Calculated properties

With DFT (r2SCAN), we obtain for a (100)-oriented film of V₂Al₃ (~9 Å slab cut parallel to {310} of the cubic parent structure, with Ga occupying the outermost Al sites) a calculated bandgap energy of 0.00 eV.